Simulation summary

Compound	Space group	Case	Functional	Remark	Result
AuAg9Bi2	No. 65	-	DFT (PBE)	-	electronic density of states near the Fermi level (within about 0.4 eV) 0.301 states/eV per atom
PbSn3O8	No. 65	-	DFT (PBEsol)	-	bulk modulus B 174 GPa
In3PSb2	No. 156	neutral Sb-on-P antisite (Sb_P), vs. pure elements, 24 atoms/cell	DFT (PBEsol)	doubtful: it includes the strain energy of another functional's geometry	formation energy -0.19 eV
LaIrP	No. 109	-	r2SCAN meta-GGA	doubtful: it includes the strain energy of another functional's geometry	ΔE_f -1.34 eV/atom
HfSiO4 (hafnium silicate)	No. 113	(1 0 0)-oriented surface, film thickness 4.5 Å	PET-OMAD-S (machine-learned potential)	-	surface energy 0.41 J/m2
HfC (hafnium carbide)	-	(001)-oriented slab, approximately 12 Å thick, with W on the outermost Hf sites	WC	-	electronic density of states near the Fermi level (within about 0.2 eV) 0.531 states/eV per atom
NiPt(11-20) surface	No. 166	film thickness 9.4 Å	DFT (PBEsol)	-	surface energy 2.39 J/m2
Ag2CuSn	Pmn21	(100) surface, 9.2 Å film	vdW-DF	-	electronic density of states near the Fermi level (within about 0.2 eV) 0.232 states/eV per atom
YGaO3	C2/m	(001) surface, 18.1 Å film	HSE06@PBE	-	theoretical bandgap 3.25 eV
CdZrCSe(11-20) surface	No. 156	film thickness 8.0 Å	PBE0@PBE	-	conduction band minimum below the vacuum level 3.09 eV
YAl3P4	No. 8	-	SCAN	doubtful: it includes the strain energy of another functional's geometry	ΔE_f -0.76 eV/atom
TiAlO3	R3c	-	HSE06 hybrid DFT	-	net magnetic moment μ 0.20 μ_B/atom
CoCu	P-6m2	(11-20) surface, 5.0 Å film	vdW-DF-cx	doubtful: it includes the strain energy of another functional's geometry	surface energy 2.64 J/m2
zinc blende cadmium sulfide	No. 216	neutral S-site vacancy (V_S), 32-atom supercell	DFT (PBE)	-	mean outward displacement of first-shell atoms from the defect site -0.281 Å; largest displacement of a host atom 0.535 Å
Ta2NbWC4	P3m1	Bi substituting for Ta (site 2 of 2), 1 in 8	DFT (PBEsol)	-	lattice constant a 3.129 Å; cell parameter along the c axis 10.68 Å; average distance from the dopant site to its 6 nearest neighbors 2.388 Å; relative change in mean atomic volume 2.866 %
AgBiOCl2	No. 63	two-dimensional structure, 1-layer-thick film	r2SCAN+D3(BJ)	-	conduction band minimum below the vacuum level 3.59 eV
CuPt-ordered Ga2AsSb(11-20) surface	-	film thickness 6.2 Å	DFT (PBEsol)	-	electron work function 4.80 eV
B3N2P	No. 8	-	HSE06@PBE	-	theoretical maximum gap around the Fermi energy 1.940 eV; theoretical occupied-unoccupied gap 1.940 eV
GeSi2(11-20) surface	No. 156	film thickness: 7.8 Å, termination: H	HSE03	-	theoretical bandgap 1.69 eV
TiGaO3	No. 161	-	DFT (PBEsol)	-	ΔE_f -2.35 eV/atom
SnSi4CGe4	No. 8	neutral Si-site vacancy (V_Si) (site 4 of 4), 30-atom supercell	DFT-LDA	-	electronic density of states near the Fermi level (within about 0.4 eV) 0.252 states/eV per atom
BiSbSeTe2	No. 10	two-dimensional structure, 2L	PET-OMat-S+D3(BJ) (machine-learned potential)	-	cleavage energy E_cl 0.40 J/m2
K2ReI3Cl3	No. 42	-	RPBE	-	max. atomic spin moment m_s 2.260 μB
Sn3S2Se4	No. 8	-	PBE+D3(BJ)	-	hole eff. mass (directional harmonic avg.) 0.608 m₀
c-silicon	-	neutral single vacancy (V_Si), 54-atom supercell	rSCAN	doubtful	net magnetic moment of the simulation cell (spin only) 0.243 μB; max. atomic spin moment m_s 0.017 μB
HfZrSi2O8	I-4	Ge substituting for Si (site 1 of 2), 1 in 4	DFT (PBE)	-	substitution energy E_sub 3.16 eV
NbMo5	No. 10	-	DFT (PBE)	-	Debye characteristic temperature from elastic data 436.3 K
KAgCu6O4	No. 166	-	MACE-MPA-0 (machine-learned potential)	doubtful: it relaxed to a cell whose proportions differ from the given one's by over 8%	atomic volume 16.0 Å³/atom
In3AlGa2N6	P31m	neutral N vacancy (next to 1 Ga and 3 In), 36-atom cell, from the pure elements	DFT-LDA	-	formation energy 1.93 eV
GeSi2C2Sn	No. 156	-	PET-MAD-S 1.6 (machine-learned potential)	-	elastic stiffness c44 77.93 GPa; ν_VRH 0.242; empirically estimated Vickers hardness 11.69 GPa; longitudinal wave speed c_L in a polycrystal 6.846 km s⁻¹; transverse wave speed c_T in a polycrystalline solid 3.995 km s⁻¹; Debye characteristic temperature from elastic data 529.1 K
W3GeSi5	No. 42	In on the Si site (In_Si) (next to 3 Ge, 2 Si and 5 W), 1 of 15 replaced	DFT (PBEsol)	-	lattice constant a 4.583 Å; lattice parameter b 13.74 Å; cell parameter along the c axis 7.969 Å; average distance from the dopant site to its 10 nearest neighbors 2.709 Å; relative change in mean atomic volume 2.418 %
Sb2SeTe2	-	P on the Se site (P_Se) in a sheet, doped with 25% phosphorus	DFT (PBEsol)	-	theoretical maximum gap around the Fermi energy 0.812 eV; theoretical occupied-unoccupied gap 0.000 eV